First-principles data

Calculations on an O atom (bonded to 2 In and 1 Ga; 3.37 Å from the defect) at an O vacancy (charge +2; the missing O was bonded to 3 In; nearest metals In at 2.3 Å, In at 2.5 Å, In at 2.7 Å, Ga at 3.2 Å and Ga at 3.6 Å) in amorphous InGaZnO4 of low density (4.75 g/cm³) with r2SCAN meta-GGA (remark: not checked against measurements; a learned potential made the glass; without the cell's charged background, about 0.2 eV higher per unit of positive charge; with the core hole its sign may differ) yield an O 1s binding energy shift without final-state effects, relative to the O average in the defect-free film of -0.43 eV and an initial-state contribution to the O 1s binding energy shift, referenced to the same atom with no defect present of 0.14 eV.